Simulation summary

Hf$_{2}$NbRh$_{6}$Zn$_{3}$ (Immm, no. 71)
functional: WC
density of states N(E) averaged over approximately E$_{F}$ ± 0.4 eV: 0.455 states/eV per atom

GeSn$_{2}$ (P3m1, no. 156), +3% [0001] uniaxial strain
functional: r2SCAN
density of states N(E) averaged over approximately E$_{F}$ ± 0.4 eV: 0.130 states/eV per atom
ΔE vs. the undeformed cell: 7.457 meV/atom
uniaxial stress (tension positive): 2.523 GPa

HfZrNb$_{2}$V$_{4}$Ge$_{4}$ (I4mm, no. 107)
functional: r2SCAN
density of states N(E) averaged over approximately E$_{F}$ ± 0.4 eV: 0.457 states/eV per atom

anti-CdI2-type tantalum hemicarbide
functional: r2SCAN+SOC
density of states N(E) averaged over approximately E$_{F}$ ± 0.4 eV: 0.216 states/eV per atom

Nb5Ge (P2/m)
functional: vdW-DF2
density of states N(E) averaged over approximately E$_{F}$ ± 0.4 eV: 0.938 states/eV per atom

NbMoV4 (I-4m2)
functional: MS-PBEl
density of states N(E) averaged over approximately E$_{F}$ ± 0.4 eV: 0.831 states/eV per atom
formation energy referenced to the Fd$\bar{3}$m phases of NbV$_{2}$ and MoV$_{2}$: -29.05 meV/atom

CrCu$_{3}$Te$_{4}$ (P$\bar{4}$3m, no. 215)
functional: PBEsol
density of states N(E) averaged over approximately E$_{F}$ ± 0.4 eV: 0.419 states/eV per atom
spin polarization P close to the Fermi level: 76.25 %
shear modulus (VRH average): 15.72 GPa
Young's modulus (Voigt–Reuss–Hill average): 40.07 GPa
second-order elastic constant C$_{11}$: 48.19 GPa
second-order elastic constant C$_{12}$: 20.30 GPa

VWMo$_{2}$S$_{6}$Se$_{2}$ (P1, no. 1)
functional: LDA
density of states N(E) averaged over approximately E$_{F}$ ± 0.4 eV: 0.358 states/eV per atom

Hf$_{2}$NbNi$_{6}$Ga$_{3}$ (Immm, no. 71)
functional: PBEsol
density of states N(E) averaged over approximately E$_{F}$ ± 0.4 eV: 0.667 states/eV per atom
max. Γ phonon freq. (computed cell): 232.3 cm-1

HfSi6C2Ge5 (R3m)
functional: PBEsol
density of states N(E) averaged over approximately E$_{F}$ ± 0.4 eV: 0.156 states/eV per atom
shear modulus (VRH average): 40.56 GPa
Young's modulus (Voigt–Reuss–Hill average): 106.6 GPa
second-order elastic constant C$_{11}$: 152.4 GPa
second-order elastic constant C$_{12}$: 59.04 GPa
second-order elastic constant C$_{13}$: 63.88 GPa

Hf$_{2}$TaNbS$_{4}$Se$_{4}$ (C2/m, no. 12)
functional: vdW-DF
density of states N(E) averaged over approximately E$_{F}$ ± 0.4 eV: 0.431 states/eV per atom

RbFe$_{2}$As$_{2}$ (I4/mmm, no. 139)
functional: LDA
remark: doubtful: it relaxed to a cell whose proportions differ from the given one's by over 8%
density of states N(E) averaged over approximately E$_{F}$ ± 0.4 eV: 0.803 states/eV per atom
spin polarization P close to the Fermi level: -52.22 %
largest local magnetic moment (spin contribution): 0.805 Bohr magnetons

CaMgScAg$_{3}$ (I4/mmm, no. 139)
functional: r2SCAN+D3(BJ)-ATM
density of states N(E) averaged over approximately E$_{F}$ ± 0.4 eV: 0.539 states/eV per atom
formation energy referenced to the P4/mmm phases of Ca$_{2}$ScAg$_{3}$ and Mg$_{2}$ScAg$_{3}$: 15.13 meV/atom

Sr$_{2}$LaAl$_{9}$ (R$\bar{3}$m, no. 166), keeping the Ca$_{2}$LaAl$_{9}$ lattice
functional: SCAN
density of states N(E) averaged over approximately E$_{F}$ ± 0.4 eV: 0.422 states/eV per atom

SnGeSi4 (P3m1), -1.6% uniaxial strain along [0001]
functional: r2SCAN
density of states N(E) averaged over approximately E$_{F}$ ± 0.4 eV: 0.060 states/eV per atom
ΔE vs. the undeformed cell: 2.934 meV/atom
uniaxial stress (tension positive): -2.605 GPa

HfTi$_{2}$Pt$_{9}$ (P$\bar{3}$m1, no. 164)
functional: HSE06
density of states N(E) averaged over approximately E$_{F}$ ± 0.4 eV: 0.313 states/eV per atom
max. Γ phonon freq. (computed cell): 217.0 cm-1
formation energy referenced to the Pm$\bar{3}$m phases of TiPt$_{3}$ and HfPt$_{3}$: 9.311 meV/atom